Calculated properties

r2SCAN gives Sn7Ga (P-43m, #215) a volume of 34 Å³ per atom. r2SCAN predicts that AlWGe (Fdd2, #43) has a volume of 15 Å³ per atom. r2SCAN predicts that Sc3NCl3 (I4_132, #214) has a volume of 17 Å³ per atom. r2SCAN gives Ca3YPd4 (Im-3m) a volume of 21 Å³ per atom.